| Crystal | Symmetry | System | Method | Remark | Result |
|---|---|---|---|---|---|
| 3C-SiC (space group F-43m) doped with 3.0×10²¹ cm⁻³ B occupying 6.25% of the C sites | - | periodic array of neutral dopants, at the undoped r2SCAN lattice, no spin-orbit coupling | TASK on r2SCAN geometries | not checked against measurements | dopant-induced shift of the lowest CBM sublevel 0.116 eV; fraction of conduction-band-edge spectral weight in the lowest of the split levels 67 %; ΔE of the second-lowest split CBM level (doped minus undoped) 0.181 eV; spectral weight of the second-lowest level of the split conduction band edge 33 % |
| amorphous In-Ga-Zn oxide (In:Ga:Zn = 1:2:1) | - | O atom (bonded to 1 In, 1 Ga and 1 Zn; 3.98 Å from the defect) at an O vacancy (charge +2; the missing O was bonded to 3 Ga; nearest metals Ga at 2.5 Å, Ga at 2.6 Å, Ga at 2.8 Å, Zn at 3.5 Å and Ga at 3.6 Å) | r2SCAN | not checked against measurements; a learned potential made the glass; includes a lasting rearrangement of the glass; without the cell's charged background, about 0.2 eV higher per unit of positive charge; with the core hole its sign may differ | initial-state ΔBE(O 1s) vs. the O mean in the defect-free film -0.31 eV; initial-state ΔBE(O 1s) vs. the same atom without the defect -0.20 eV |
| process e⁻ + MoCl(OH) → MoCl⁻ + OH (DEA, gas phase) | - | - | CCSD(T)//ωB97X-D3(BJ) | not checked against measurements; a ground state's spin is unsure | thermodynamic threshold energy at 0 K 2.86 eV |
| F interstitial in a stack of monoclinic HfO2(010) between two TiN(001) electrodes with 3.7 more O per nm² | - | 2.6 Å from the electrode's outer plane at interface 1, 9.4×10¹³ per cm² | LAK | one site in one model; includes a wider rearrangement of the stack; not checked against measurements | defect formation energy at the electrode Fermi level, referenced to F2 molecules -3.22 eV |
| ZrCl | R-3m | - | r2SCAN+rVV10//rev-vdW-DF2 | not checked against measurements; its phonons are doubtful | ΔfG at T = 200 °C, harmonic, referenced to Zr(s) + Cl2(g) at p(Cl2) = 1 bar -1.365 eV atom⁻¹; ΔfG at T = 300 °C, harmonic, referenced to Zr(s) + Cl2(g) at p(Cl2) = 1 bar -1.320 eV atom⁻¹; ΔfG at T = 400 °C, harmonic, referenced to Zr(s) + Cl2(g) at p(Cl2) = 1 bar -1.276 eV atom⁻¹ |
| amorphous SiO2 with 4.1×10¹⁴ OH/cm² | - | tetrakis(dimethylamido)hafnium adsorbed on a full inhibitor layer of (3-aminopropyl)triethoxysilane (bound by APTES + H* → SiC7H18NO2* + C2H6O; 1.4 per nm²), 1.45 nm² cell | transition-state theory on optB88-vdW//r2SCAN+rVV10 | not checked against measurements; one patch of a glass that a learned potential made; the slab has a lower form; with estimated vibrations | kB T² d ln k_des/dT for molecular desorption at 250 °C 0.85 eV; log10 of the rate constant for non-dissociative desorption in s⁻¹ at 150 °C 8.9; log10 of the rate constant for non-dissociative desorption in s⁻¹ at 250 °C 10.9; log10 of the rate constant for non-dissociative desorption in s⁻¹ at 350 °C 12.2 |
| Al(N(CH3)2)(acac) adsorbed on Al-terminated RuAl(100) | - | acac: acetylacetonate | rev-vdW-DF2 | - | r(Al–O) within the adsorbate 1.85 Å; max. C-O bond length (adsorbate) 1.50 Å; r(Al–N) within the adsorbate 1.93 Å; r(C–N) within the adsorbate 1.48 Å |
| aqueous cleavage of the Zn-O bond of Zn(OH)(H2O)2-OZn(OH)(H2O)2 (a cluster model of an oxide of In, Ga, Zn or Sn, such as IGZO or ITO) by acid hydrolysis with H3O⁺ | - | 3 further explicit waters, etchant at 1 mol/L, hydrolysis | LC-ωPBE-D3(BJ)/SMD//B3LYP-D4 | this method missed its lab check; a structure keeps a stray imaginary mode; the metal has fewer neighbors than in many solids, so may react far more easily than its film; the metal may hold too few waters; ωB97M-V's barriers on metals are below measured ones; forms with a further bridge, which can be much lower, were left out | maximum Gibbs energy rise from the reactants or any minimum to a later transition state at 25 °C 28.9 kJ/mol; log10 of the per-bond transition state theory rate in s⁻¹ at 25 °C in 1 M etchant 7.7 |
| α-alumina | R-3c | substitutional ruthenium on the aluminum site, net spin 2 μB at charge +1 and 1 μB at charge 0 | r2SCAN | such values missed their lab check | emission FWHM at 0 K for electron capture in charge state +1 0.71 eV; luminescence band width at 0 K for capture of a hole by the defect with charge 0 0.68 eV |
| Ru(0001), with a quarter layer of O in hcp hollows (2×2) | - | surface Ru atom (bonded to 2 H and 9 Ru; 1.2 Å below the adsorbate-free surface's top heavy atom) beside intact adsorbed H2, coverage 0.99 per nm² | RPBE ΔSCF on r2SCAN+rVV10 geometries | partly dissociated, with a bond stretched by over 18% | binding energy Eb of the ruthenium 3d5/2 level with respect to the Fermi energy after calibration to one experimental line 279.70 eV; Ru 3d5/2 BE shift from the substrate signal -0.30 eV |
| the reaction cyclo[CCH(O)CH2CH2CCHCH2CH2]* → cyclo[CCH(O)CH2CH2CCHCH2CH]* + H* on Rh(211) | - | - | optB88-vdW//rev-vdW-DF2 | the same calculation in rev-vdW-DF2 missed its lab check | activation barrier relative to the adsorbed reactant 0.31 eV |
| amorphous InGaZnO4 (cooled at 270 K/ps) | - | O atom (neighbours Zn at 1.93 Å (which has 4 O), Zn at 1.97 Å (5 O), Zn at 2.03 Å (4 O), Zn at 2.03 Å (5 O)), defect-free, quenched sample 3, rearranged to a lower form, 1 eV broadening, energy scale calibrated to ZnO's measured peak | r2SCAN with a full core hole | not checked against measurements; a learned potential made the glass | O K-edge absorption intensity at the top of peak 1 of 2 (as a cross section) 1.66 Mb; O K-edge absorption cross section at the 2nd of 2 peaks 0.41 Mb |
| gaseous SbH(SMe) | - | name: hydrido(methanethiolato)antimony | ωB97M-V//ωB97X-D3(BJ) | not checked against measurements | EA (adiabatic) 1.49 eV |
| hexagonal lanthanum oxide | P-3m1 | native oxygen interstitial, charge +1, spin 1/2, about Ci symmetry, nucleus: O with 4 La at 2.38 to 2.41 Å and 1 O at 2.60 Å, 2.6 Å from the atom with the most spin, mean of 2 alike | r2SCAN on HSE06 geometries | this charge is never the stable one | ¹⁷O CQ -0.65 MHz; atomic spin population (Voronoi partitioning) 0.047 electrons |
| Ir(111) slab with a single Nb-for-Ir substitution at 2.2 Å depth | - | - | BEEF-vdW on rescaled rev-vdW-DF2 geometries | the same calculation in rev-vdW-DF2 missed its lab check on pure metals | energy to replace one iridium atom with niobium using the elemental solids as reservoirs -2.65 eV; ΔE_seg (this site minus the equivalent site at 4.4 Å depth) -0.61 eV |
| polar orthorhombic (Pca21) Hf0.5Zr0.5O2 with Y on 6.25% of the cation sites and compensating vacancies on 1.56% of the O sites | - | (001) film at +3% biaxial strain, one quasi-random Hf15Zr15Y2O63 cell | r2SCAN+rVV10 | not checked against measurements | mean static dielectric constant at fixed strain 26.9; low-frequency dielectric constant along the growth direction at constant strain 28.3; tr(ε∞)/3 4.79; static dielectric constant for E ∥ a (long axis), clamped cell 21.3; ε22(0), electronic plus ionic, at fixed strain 31.0; ε33^S (static, polar axis c) 28.3 |
| C vacancy close to the SiO2/4H-SiC interface, SiO2 covering both polar faces of the 4H-SiC | - | 3.8 Å into the 4H-SiC from interface 1, the Si face, (0001), of 4H-SiC against SiO2, at a site bonded to 4 Si | HSE06 | one site in one model; this method missed its lab check | fixed-geometry +2 → +1 level above the valence-band edge of 4H-SiC 1.81 eV; E_rel (q: +2 → +1, after the vertical transition) 0.42 eV; fixed-geometry +1 → +2 level above the valence-band edge of 4H-SiC 0.90 eV; E_rel (q: +1 → +2, after the vertical transition) 0.49 eV; 1D configuration coordinate offset ΔQ, charge states +2/+1 1.5 amu^½ Å |
| amorphous In-Ga-Zn oxide (In:Ga:Zn = 1:3:2) | - | O atom (of a hydroxyl; neighbours Ga at 1.88 Å (which has 4 O), Zn at 1.97 Å (4 O), Zn at 2.39 Å (5 O); H at 0.981 Å; 0.98 Å from the defect) at interstitial H (charge +1; as a hydroxyl; nearest metals Ga at 2.3 Å, Zn at 2.4 Å, Zn at 2.7 Å, Zn at 2.7 Å and Ga at 3.2 Å) | LAK ΔSCF on r2SCAN geometries | a learned potential made the glass; without the cell's charged background, about 0.2 eV higher per unit of positive charge | O 1s XPS binding energy shift vs. the mean over O atoms in the defect-free film 2.19 eV |
| rutile tin dioxide | - | substitutional nitrogen on the oxygen site paired with a missing oxygen atom, charge +1, atom: N with 3 Sn at 1.99 to 2.10 Å, part of the defect | r2SCAN ΔSCF | such values missed their lab check | N 1s core-level shift with respect to N_O in the -1 charge state 1.53 eV; N 1s initial-state CLS vs. N_O (q = -1) 1.62 eV; N 1s XPS shift due to final-state effects (referenced to nitrogen substituting for oxygen in the -1 charge state) -0.09 eV |
| P63mc ZnO containing 1.2×10²¹ cm⁻³ of Zr_Zn substitutional defects (2.78% of Zn sites) | - | periodic array of neutral dopants, at the undoped r2SCAN lattice, no spin-orbit coupling | LAK on r2SCAN geometries | not checked against measurements | folding-corrected band slope dE/dk at the Fermi surface relative to the undoped band's 0.98; spectral weight of the unfolded band at the Fermi surface 96 %; site-projected band weight on Zr (Fermi surface) 1.3 %; contribution of the replaced host atom to the band at the Fermi surface before doping 1.2 % |
| short-circuited Zr(0001)/wurtzite GaN(0001)/Zr(0001) capacitor | - | 8 cation planes thick, hcp Zr strained to fit the film, single domain | PBEsol with a finer k-mesh on r2SCAN+rVV10 geometries | the same calculation in HSE06 missed its lab check; an electrode reconstructed; an interface reacted; in GaN, electron barriers came out too high and hole barriers too low | electron Schottky barrier height with polarization pointing away from the interface 0.34 eV; Schottky barrier for electrons ΦBn (P toward the contact) 1.48 eV; hole injection barrier at the electrode from which the polarization points away 1.54 eV; hole Schottky barrier height with polarization pointing toward the interface 0.40 eV |
| substitutional Cu at the Si site 5.4 Å below the Sc-terminated ScSi(010) surface | - | axes c < a < b | RPBE on rescaled rev-vdW-DF2 geometries | the same calculation in rev-vdW-DF2 missed its lab check on pure metals; run without spin, though it may be magnetic | energy to replace one silicon atom with copper using the elemental solids as reservoirs 1.13 eV |
| gas-phase ion-pair formation e⁻ + Hf(NMe2)2(OiPr) → Hf(NMe2)(OiPr)⁺ + NMe2⁻ + e⁻ | - | - | r2SCAN-D4//ωB97X-D3(BJ) | not checked against measurements | thermodynamic threshold energy at 0 K 8.97 eV |
| one additional H atom incorporated in an amorphous WN matrix | - | mean over cells, without zero-point energy | PBEsol on rescaled r2SCAN geometries | not checked against measurements; a learned potential made the glass | solution energy per atom at the most stable site relative to H2 gas -0.44 eV |